{"compound": "aqueous cleavage of the Ti-N bond of Ti(NH2)3-NHTi(NH2)3 (a cluster model of a nitrogen-rich nitride of Ti) by acid hydrolysis with H3O⁺", "system": "reactants plus 3 explicit H2O, etchant conc. 1 M, hydrolysis route", "method": "PBE0-D3(BJ)/SMD//B3LYP-D4", "remark": "this method missed its lab check; includes the metal's uptake of water; the metal may hold too few waters; forms with a further bridge, which can be much lower, were left out", "ΔGRC relative to isolated reactants (T = 25 °C) [kJ/mol]": -421.4, "ΔGTS relative to the free reactants for Ti–N bond scission at 25 °C [kJ/mol]": -377.8, "ΔGPC relative to isolated reactants (T = 25 °C) [kJ/mol]": -418.4}
{"compound": "the reaction RhCl(PF3)2* → RhCl(PF3)* + PF3* on Rh(111) precovered with 6.4 CH3 per nm²", "system": "1.57 nm² cell", "method": "harmonic transition-state theory on r2SCAN+rVV10//rev-vdW-DF2", "remark": "the same calculation in rev-vdW-DF2 missed its lab check on clean surfaces' barriers; the barrier may be too high, as the path starts above the reactants' lowest state; the slab's lower magnetic state isn't used; may be too fast, as any rise to the separated fragments isn't counted", "log10 of the forward rate constant in s⁻¹ at 200 °C": 4.6, "log10 of the forward rate constant in s⁻¹ at 300 °C": 6.0, "log10 of the forward rate constant in s⁻¹ at 400 °C": 7.0, "decadic logarithm of the reactive sticking coefficient at 300 °C in the absence of blocking by the layer": 0.0}
{"compound": "NiAl", "space_group": "Pm-3m", "system": "Zr on Al's site, rich limits set by the pure elements or spontaneous vacancies, ignoring other compounds", "method": "RPBE on r2SCAN geometries", "remark": "not checked against measurements", "Zr impurity formation energy in the Ni-rich limit, referenced to bulk Zr [eV]": -0.31, "Zr impurity formation energy in the Al-rich limit, referenced to bulk Zr [eV]": 0.73}
{"compound": "gaseous SnH2(tBu)⁺", "system": "singlet, cation of: (tert-butyl)dihydridotin", "method": "ωB97X-D3(BJ)", "net Hirshfeld charge on the Sn atom [e]": 0.81, "stockholder (Hirshfeld) charge on each H atom attached solely to the central Sn [e]": -0.02, "total Hirshfeld charge of the C(CH₃)₃ moiety [e]": 0.23}
{"compound": "amorphous SiO2 of ordinary density, built by bond switching", "system": "one N2 molecule", "method": "r2SCAN+rVV10", "remark": "this method missed its lab check on average over such films; the glass is a bond-switching model; in some cells the top is approximate, as no saddle converged", "activation energy for permeation, from the gas phase to the top of the easiest path through the glass (median of 5 cells) [eV]": 0.72, "ZPE-corrected permeation barrier (highest point on the lowest-barrier path through the glass, relative to the free gas, median of 5 cells) [eV]": 0.78, "median migration energy Em of 5 model cells (deepest site to the peak of the lowest-barrier path across the glass) [eV]": 0.99, "median ZPE-corrected diffusion barrier over 5 cells, from the most stable site to the highest point of the easiest path through the amorphous network [eV]": 1.01}
{"compound": "K6ZnBi5", "space_group": "Pmmn", "system": "axes a < c < b", "method": "r²SCAN", "remark": "without dispersion, so weakly bound layers or chains may lie too far apart", "lattice constant a [Å]": 5.536, "b-axis length [Å]": 15.342, "lattice constant c [Å]": 11.585}
{"compound": "two-atom system of uncharged Mg and W in free space", "system": "pair energy minus the sum of the isolated-atom energies, lowest state found", "method": "scalar-relativistic MP2", "remark": "not checked against measurements", "interaction energy ΔE_int at 0.6 Å [eV]": 698.2, "interaction energy ΔE_int at 0.7 Å [eV]": 405.5, "interaction energy ΔE_int at 0.8 Å [eV]": 252.5}
{"compound": "baddeleyite-type hafnium dioxide", "system": "Fe_{i}, charge +3, spin 3/2, about Ci symmetry, nucleus: Fe with 4 O at 1.81 to 1.85 Å and 2 Hf at 2.58 to 2.59 Å, part of the defect and with the most spin", "method": "PBEsol on HSE06 geometries", "remark": "transition-metal guests' couplings missed their lab check; the orbital term is left out, and may be large", "⁵⁷Fe isotropic HFC constant [MHz]": 4.05, "axial component T of the ⁵⁷Fe hyperfine tensor (A∥ = a_iso + 2T) [MHz]": -4.86}
{"compound": "Cu3Al", "space_group": "Pmmn", "system": "a < b setting", "method": "RPBE + Boltzmann transport", "remark": "the same calculation in r2SCAN missed its lab check", "electrical resistivity due to phonon scattering at 673 K, current along a [μΩ·cm]": 9.25, "ρb(673 K), phonon-limited [μΩ·cm]": 13.3, "ρc(673 K), phonon-limited [μΩ·cm]": 13.3, "direction-averaged phonon-limited resistivity at 673 K [μΩ·cm]": 11.6}
{"compound": "wurtzite AlN with Zn on 16.7% of the cation sites and Ti on 16.7% of the cation sites", "system": "(0001) film at 0% biaxial strain, one quasi-random Al32Zn8Ti8N48 cell, single domain", "method": "r²SCAN", "remark": "not checked against measurements", "second-order elastic constant C11 [GPa]": 339, "second-order elastic constant C12 [GPa]": 140, "second-order elastic constant C13 [GPa]": 119, "second-order elastic constant C33 [GPa]": 298, "second-order elastic constant C44 [GPa]": 97}
{"compound": "SiH3(NiPr2) on the bare (001) surface of TiSi2 in the C54 structure", "system": "molecularly adsorbed at 0.64 per nm²", "method": "r2SCAN+rVV10", "remark": "the thin slab distorts; the surface is metastable, as it has a lower form; a bond of the surface opens", "net charge of the adsorbed species by Bader partitioning [e]": -0.62, "adsorbate-induced work function change [eV]": -0.10}
{"compound": "wurtzite Al0.75Sc0.25N with Lu on 2.08% of the cation sites", "system": "stress-free, one quasi-random Al35Sc12LuN48 cell, lowest unconstrained path found for polarization reversal in 48 formula units", "method": "r2SCAN+rVV10", "remark": "not checked against measurements", "ΔEsw (switching barrier) [meV per formula unit]": 75.3}
{"compound": "MgO", "space_group": "Fm-3m", "system": "Hf on Mg's site, charge +2, atom: Mg with 6 O at 2.04 to 2.17 Å, 3.1 Å from the defect", "method": "r²SCAN", "QTAIM atomic charge of Mg in the ground state [e]": 1.67, "shift in the QTAIM atomic charge of Mg from its value in the defect-free crystal [e]": 0.00}
{"compound": "gaseous ZnCl(OiPr)", "system": "name: chloro(isopropoxo)zinc", "method": "ωB97M-V//ωB97X-D3(BJ)", "Zn 4s character of the added electron's orbital in the geometry-optimised anion [%]": 57, "Cl 3p character of the added electron's orbital in the geometry-optimised anion [%]": 11, "O 2p character of the added electron's orbital in the geometry-optimised anion [%]": 7, "excess-electron MO fraction outside the free atoms' occupied AO shells (optimized anion) [%]": 20, "rms radius of the added electron's orbital at the anion equilibrium geometry [Å]": 2.0}
{"compound": "W-O cleavage by aqueous HO2⁻ (O-O bond preserved) in a WO2(OH)-OWO2OH cluster representing WO3", "system": "pathway with the entering group first bound to the metal, at 1 M etchant with 3 more explicit waters", "method": "LC-ωPBE-D3(BJ)/SMD//B3LYP-D4", "remark": "this method missed its lab check; includes the metal's uptake of water; the metal may hold too few waters; forms with a further bridge, which can be much lower, were left out", "ΔGRC relative to isolated reactants (T = 25 °C) [kJ/mol]": -87.9, "ΔG of the first intermediate (bond unbroken, new non-aqua ligand on the metal) vs. separated reactants at 25 °C [kJ/mol]": -84.6, "Gibbs free energy of the second intermediate (bond intact, new non-water ligand on the metal) relative to the separated reactants at 25 °C [kJ/mol]": -81.4, "ΔGPC relative to isolated reactants (T = 25 °C) [kJ/mol]": -57.7}
{"compound": "IrCl(CO)* fragmentation step giving IrCl* + CO* on an IrAl(110) slab with an Al/Ir mixed termination", "method": "RPBE//rev-vdW-DF2", "remark": "this method puts whole depositions too far uphill", "reaction energy E_rxn, non-interacting separate adsorbates [eV]": -0.20}
{"compound": "Mo/Si-terminated tetragonal MoSi2(110) with one Mo atom at 2.3 Å depth replaced by Ga", "method": "rev-vdW-DF2", "remark": "this method missed its lab check on pure metals", "substitution energy E_sub with GaH3 gas minus 3/2 H2 as the Ga reservoir and solid Mo as the Mo reservoir [eV]": 1.94, "energy change on moving the impurity to this site from an equivalent site 4.6 Å below the surface [eV]": -0.61}
{"compound": "an isolated pair of neutral V and Ru atoms", "system": "lowest electronic state found, head-on collision, by centre-of-mass energy", "method": "scalar-relativistic Hartree-Fock", "remark": "not checked against measurements", "distance of closest approach r0 at E = 10 eV [Å]": 1.485, "distance of closest approach r0 at E = 30 eV [Å]": 1.247, "distance of closest approach r0 at E = 100 eV [Å]": 1.005, "distance of closest approach r0 at E = 300 eV [Å]": 0.799, "distance of closest approach r0 at E = 1000 eV [Å]": 0.593, "distance of closest approach r0 at E = 3000 eV [Å]": 0.4092}
{"compound": "amorphous Ga-Zn-O with Ga:Zn = 1:5", "system": "O atom (bonded to 3 Zn at 1.90 to 1.94 Å) (the lower in coupling of 2 such), pristine, quenched model 1", "method": "r2SCAN with semicore states", "remark": "such values missed their lab check; a learned potential made the glass; the sign means little, as η is near 1", "electric quadrupole coupling constant C_Q of the O-17 nucleus [MHz]": -2.36}
{"compound": "Y-doped wurtzite Al0.75Sc0.25N with Y on 8.33% of cation sites", "system": "(0001) film, in-plane biaxial strain -1%, a single quasi-random Al32Sc12Y4N48 configuration", "method": "r2SCAN+rVV10", "volume per cation site [Å^3]": 23.29, "c/a lattice parameter ratio": 1.565, "ū (cell-averaged internal parameter)": 0.3902, "in-plane film stress, averaged over the two in-plane directions (tensile > 0) [GPa]": -3.1}
{"compound": "clean W(110) surface after addition of 3.5 H/nm²", "system": "recoil ejection of H from the surface, PKA: outermost H with 3 H–W bonds to the surface, E_PKA = 3.352 eV, direction: outward normal, cell: 0.85 nm², temperature: 0 K, one trajectory", "method": "r2SCAN molecular dynamics", "backward pull on the H atom 2.18 fs into the trajectory [eV/Å]": 1.75, "backward pull on the H atom 4.72 fs into the trajectory [eV/Å]": 2.05, "backward pull on the H atom 8.14 fs into the trajectory [eV/Å]": 1.68, "backward pull on the H atom 12.28 fs into the trajectory [eV/Å]": 0.61, "backward pull on the H atom 20.51 fs into the trajectory [eV/Å]": 0.21}
{"compound": "one Ni atom on suspended single-layer h-BN with a 21.8° tilt GB made of 5-7 rings, N-N bonded", "system": "transition state for permeation through the layer", "method": "r2SCAN+rVV10", "sheet deformation energy [eV]": 6.55}
{"compound": "Y-substituted wurtzite Zn0.67Mg0.33O (cation-site fraction 8.33%) with compensating cation vacancies (cation-site fraction 4.17%)", "system": "zero pressure, single Zn26Mg16Y4O48 SQS realization, lowest switching path found with all atoms free to move independently, 48 f.u.", "method": "HSE06 on r2SCAN+rVV10 geometries", "remark": "not checked against measurements", "ΔEsw (switching barrier) [meV per formula unit]": 53.8}
{"compound": "the gas-phase reaction Ti(NMe2)3(OEt) → Ti(NMe2)3(OH) + C2H4", "method": "transition-state theory on CCSD(T)//PBE0-D3(BJ)", "remark": "not checked against measurements", "log10 k∞ (s⁻¹) at 200 °C": -17.2, "log10 k∞ (s⁻¹) at 300 °C": -11.8, "log10 k∞ (s⁻¹) at 400 °C": -8.0}
{"compound": "a C dangling bond (backed by three Si) with added H near the interface of SiO2 on the polar faces of 4H-SiC (model 2)", "system": "1.0 Å into the 4H-SiC from interface 2, the C face, (000-1), of 4H-SiC against SiO2", "method": "r²SCAN", "remark": "one site in one model; this method missed its lab check", "C-H bond length, charge state 0 [Å]": 1.095, "carbon–hydrogen harmonic stretching wavenumber, charge state 0 [cm-1]": 3050, "anharmonic ν(C-H), q = 0 [cm-1]": 2931, "harmonic C-D stretching-mode wavenumber in the 0 charge state [cm-1]": 2239, "anharmonic C-D stretching frequency, charge state 0 [cm-1]": 2174}
{"compound": "a 5-layer stack of MoS2 in AbA CaC AbA BcB CaC stacking", "system": "sites lettered from the bottom, anions in capitals", "method": "LDA", "remark": "not checked against measurements", "valence band maximum with respect to the top-surface vacuum level [eV]": -5.536, "vacuum-aligned CBM (top-side vacuum reference) [eV]": -4.774}
{"compound": "Ti-substituted wurtzite ZnO (cation-site fraction 4.17%) with compensating cation vacancies (cation-site fraction 4.17%)", "system": "relaxed lattice parameters and positions (zero stress), one Zn44Ti2O48 SQS, no configurational averaging", "method": "r²SCAN", "remark": "not checked against measurements", "static relative permittivity εr normal to c at constant strain": 8.85, "low-frequency dielectric constant for E ∥ c, clamped cell": 10.37}
{"compound": "bare RuAl(110)", "system": "C atom (bonded to H and 2 C, and to Ru of the surface; one of 4 alike) of intact adsorbed benzotriazole, coverage 1.00 per nm²", "method": "r2SCAN+rVV10", "d_C-H [Å]": 1.09, "minimum C–C bond length [Å]": 1.44, "d_max(C–C) [Å]": 1.45, "adsorbate–surface C–Ru bond length [Å]": 2.25, "z − z(top heavy atom of the adsorbate-free surface) [Å]": 2.1}
{"compound": "polar Pca2₁ phase of ZrO2 with 3.12 cat.% Sr and compensating vacancies on 1.56% of O sites", "system": "(111) film, -2% biaxial strain, one Zr31SrO63 SQS, lowest-barrier unconstrained switching path found, 32 f.u.", "method": "r2SCAN+rVV10", "volume per cation site (TS) [Å^3]": 33.61, "calculated Eg (at the transition state) [eV]": 4.1}
{"compound": "a Si dangling bond (backed by one Ge, one O and one Si) near the interface of HfO2/SiO2 on Si0.75Ge0.25(001) strained to Si", "system": "0.6 Å into the Si0.75Ge0.25 from interface 1, the upper (001) face of Si0.75Ge0.25 against SiO2, total charge 0, reaction: Si-H → bare Si + H on a nearby anion", "method": "RPBE", "remark": "one path at one site in one model; the products have a lower arrangement; the same calculation in HSE06 missed its lab check", "reverse barrier [eV]": 0.22, "ΔE = E_final − E_initial [eV]": 2.86}
{"compound": "hafnium disilicide", "space_group": "Cmcm", "system": "Hf-Si divacancy", "method": "PBEsol", "remark": "the same calculation in r2SCAN missed its lab check on diffusion in compounds", "defect formation energy (effective), E_f^eff, for the on-stoichiometry crystal at 300 °C [eV]": 1.99}
{"compound": "amorphous InGaZnO4 of low density (5.53 g/cm³)", "system": "Zn atom (bonded to 3 O; to 4 O without the defect; 3.23 Å from the defect) at an O vacancy holding one H (charge -1; as H on metal; the missing O was bonded to 2 In and 1 Ga; nearest metals In at 1.4 Å, In at 2.1 Å, Ga at 2.7 Å, Ga at 3.2 Å and Zn at 3.2 Å)", "method": "r²SCAN", "remark": "not checked against measurements; a learned potential made the glass; it may ionize in a larger cell; metals trap two of the electrons, and in HSE06 such forms are almost never as stable as charge +1; without the cell's charged background, about 0.2 eV higher per unit of positive charge; with the core hole its sign may differ", "initial-state zinc 1s core-electron binding energy minus its mean value in the film without defects [eV]": 0.55, "Zn 1s BE shift (initial state only, same atom, defective minus pristine) [eV]": 0.00}